Calculated properties

formula	symmetry	system	functional	result	observed
AlSiPN4	P21/m	-	r²SCAN	theoretical direct gap Eg^dir 3.34 eV	-
tetragonal In5AuTe8	P-42m	temperature: 600, bands: hse06, carriers: holes, doping: 19	AMSET without the carriers' screening of phonons (r2SCAN's bands fitted to HSE06's, with spin-orbit coupling)	AMSET-predicted Seebeck coefficient α at nh = 10¹⁹ cm⁻³ and T = 600 K 340 μV K⁻¹; peak thermoelectric power factor (PF) for holes calculated with AMSET at 600 K 10.0 μW/(cm K²); doping-optimised p-type AMSET power factor along the most favourable axis at 600 K 16.4 μW/(cm K²); p-type power factor anisotropy at 600 K (AMSET, best-axis peak over worst-axis value at the same doping) 650.0; peak p-type ZT at 600 K with an assumed lattice thermal conductivity 0.34	-
triclinic Al11O15N	P1	-	r2SCAN+rVV10	bulk modulus B 223 GPa	-
monoclinic Ca2O2F2	C2/m	-	the Bethe-Salpeter equation for an X-ray absorption spectrum (on r2SCAN's bands)	BSE-calculated cross-section σ at the first peak of the oxygen K-edge NEXAFS spectrum 5.10 Mb	-
orthorhombic ZrNi3Y4O14 (100)	Pmna	treated as non-magnetic	r2SCAN+U	ionization potential 4.09 eV	-
rhombohedral Zr2HfSrN4	R-3m	-	r²SCAN	ΔEf -1.76 eV per atom	-
trigonal AlAgP2S6	P-31c	-	r2SCAN+rVV10	theoretical band gap Eg 2.16 eV	-
GeSe2	I41/a	-	r2SCAN+rVV10	ΔEf -0.27 eV per atom	GeSe2 (phase not stated): formation enthalpy = -93.2 kJ/mol (single crystal, 298.15 K, mean of two discrepant calorimetric methods, uncertainty 12 kJ/mol, fluorine combustion)
Fe2CrTi2O8	Pc	-	r2SCAN+U	density ρ 4.85 g/cc; E_compound − E_competing phases 65 meV per atom	-
cubic AlN	Fm-3m	temperature: 300, grain: 20	r²SCAN	lattice thermal conductivity along the most conductive direction at 300 K (BTE, r2SCAN) 75.32 W/(m K); Tr(κL)/3 of the isotopically pure material at 300 K (BTE, r2SCAN functional) 75.37 W/(m K); relative weight of four-phonon processes in the scattering of heat-conducting phonons at 300 K (r2SCAN Boltzmann transport) 5.6 %; phonon mean free path at which the normalized cumulative κL reaches 0.5 (BTE with r2SCAN, T = 300 K) 66.1 nm; aa component of the lattice thermal conductivity tensor at 300 K (BTE with r2SCAN force constants) 75.32 W/(m K); lattice thermal conductivity along the b axis at 300 K (BTE, r2SCAN) 75.32 W/(m K)	AlN (hexagonal, P63mc): thermal conductivity = 285 W/(m K)
triclinic NbCrO4	P-1	-	a learned potential, harmonic, on a structure that the potential relaxed and DFT didn't	wavenumber of the lowest-lying q = 0 optical phonon computed with an ML potential (negative for an unstable mode) 93 cm⁻¹; MLIP highest zone-center phonon frequency without the non-analytical correction 827 cm⁻¹; lowest cell-doubling zone-boundary phonon frequency (MLIP, imaginary modes shown as negative) 70 cm⁻¹; largest imaginary phonon frequency from a machine-learning potential (given as negative, 0 if none) 0 cm⁻¹; MLIP maximum phonon frequency 857 cm⁻¹; ⟨ωph⟩ (ML potential) 405 cm⁻¹	-
monoclinic AuSbTe	C2/c	temperature: 600, bands: hse06, carriers: electrons, doping: 19	AMSET without the carriers' screening of phonons (r2SCAN's bands fitted to HSE06's, with spin-orbit coupling)	Fröhlich scattering fraction for electrons in the impurity-free crystal at 600 K 70 %; intrinsic electron–polar-phonon scattering rate at 600 K 8.7 per ps; σ (AMSET, ne = 10¹⁹ cm⁻³, T = 600 K) 670 S/cm; Seebeck coefficient calculated with AMSET at 600 K and an electron concentration of 10¹⁹ cm⁻³ -352 μV K⁻¹	-
orthorhombic Nb3TaGa2O12	Cmmm	-	r²SCAN	density ρ 6.56 g/cc; E_compound − E_competing phases 19 meV per atom; cohesive energy per atom 6.39 eV per atom	-
MgAlB4	P6/mmm	spin-orbit: if heavy	phonons alone in r2SCAN, at 300 K	ρph(300 K) from r2SCAN with any SOC correction 3.75 uOhm cm; electron λ_mfp (300 K, r2SCAN, any SOC correction applied) 45.4 nm	-
tetragonal Th2ScO2S3	I4/mmm	-	r2SCAN+rVV10	ΔEf -3.02 eV per atom	-
orthorhombic PdNb5Li2	Cmmm	-	r²SCAN	net magnetic moment μ 0.00 Bohr magnetons per atom	-
tetragonal FeZnO2	P42/mmc	-	r2SCAN+U	density ρ 5.28 g/cc; E_compound − E_competing phases 51 meV per atom	-
orthorhombic In4S3	Pnnm	temperature: 300	r²SCAN	Tr(κL)/3 of the isotopically pure material at 300 K (BTE, r2SCAN functional) 0.70 W/(m K); relative weight of four-phonon processes in the scattering of heat-conducting phonons at 300 K (r2SCAN Boltzmann transport) 20.5 %; phonon mean free path at which the normalized cumulative κL reaches 0.5 (BTE with r2SCAN, T = 300 K) 8.6 nm	-
orthorhombic BeZnTe2 (110)	Pna21	-	r2SCAN+rVV10	E_surf 0.47 J/m^2	-
monoclinic MoOF3	Cm	-	Boltzmann equation in r2SCAN+U+rVV10	wave-like tunneling fraction of the lattice thermal conductivity at 300 K from the Boltzmann transport equation with r2SCAN+U 7.79 %; avg. phonon Γ/ω (r2SCAN+U+vdW, 300 K) 2.6 %	-
MgCuSn	F-43m	-	r²SCAN	phonon-limited resistivity at 300 K along the most conductive direction (r2SCAN) 5.81 uOhm cm; maximum-to-minimum directional resistivity ratio from the r²SCAN functional 1.00; ρph(77 K) from Ziman's formula with r2SCAN 0.91 uOhm cm; phonon-limited (1/ρ)(dρ/dT) at T = 300 K from r2SCAN 0.362 % per K; electron mean free time in the Drude model at 300 K 16.6 fs; ħω_p (r²SCAN) 7.12 eV	-
tetragonal AlZn	I41md	-	r²SCAN	bulk modulus B 79 GPa	-
tetragonal Zn4GeAs2S3	I-4m2	-	r²SCAN	density ρ 4.64 g/cc; E_compound − E_competing phases 26 meV per atom; cohesive energy per atom 3.09 eV per atom	-
orthorhombic GeSb2O5	Cmc21	-	r2SCAN+rVV10	modulus of elasticity in shear 20 GPa; Young's modulus 53 GPa	-